First-principles data

LDA run on NbWS2Se2 (P3m1), bismuth atom occupying a niobium lattice site, 1/4 substitution finished: DOS within ~0.4 eV of E_F = 0.275 states/eV per atom